1. PrSCl (P4/nmm, No. 129), [110], [001] shear strain component = +2.4%: MACE-MPA-0+D3(BJ) (machine-learned potential) E_strained − E_unstrained 1.356 meV per atom, τ_shear 0.801 GPa
2. CV₂ (Pbcn, No. 60), under uniaxial strain of -2% in the [100] direction: PET-OMAD-S (machine-learned potential) E_strained − E_unstrained 3.930 meV per atom, applied uniaxial stress (σ > 0 for tension) -5.968 GPa
3. VTaNb₃N₅ (Cm, No. 8), +2% (001) biaxial strain: PET-OMAD-S (machine-learned potential) E_strained − E_unstrained 14.72 meV per atom, mean in-plane stress (negative in compression) 11.21 GPa
4. Ni₅Co₇ (Pmm2, No. 25), uniaxially strained by +3% along [001], zero transverse strain: MACE-MPA-0 (machine-learned potential) E_strained − E_unstrained 9.099 meV per atom, applied uniaxial stress (σ > 0 for tension) 8.645 GPa
5. bismuth(III) sulfide (Bi₂S₃) (P31c, No. 159), biaxially strained by +1.6% in the (0001) plane, cell otherwise fixed: r2SCAN E_strained − E_unstrained 2.130 meV per atom, mean in-plane stress (negative in compression) 0.842 GPa
6. CdClI (P2₁/m, No. 11), under uniaxial strain of +3.6% in the [001] direction: LDA (remark: doubtful: it relaxed to a cell whose proportions differ from the given one's by over 8%) E_strained − E_unstrained 4.870 meV per atom, applied uniaxial stress (σ > 0 for tension) 1.613 GPa
7. In₂AuTi₃ (P4/mmm, No. 123), -1.5% (001) biaxial strain: PET-OMat-S (machine-learned potential) E_strained − E_unstrained 4.239 meV per atom, mean in-plane stress (negative in compression) -2.491 GPa
8. NiCoSi₂ (Pmc2₁, No. 26), +1% (001) biaxial strain: PET-OMat-S (machine-learned potential) E_strained − E_unstrained 1.884 meV per atom, mean in-plane stress (negative in compression) 2.443 GPa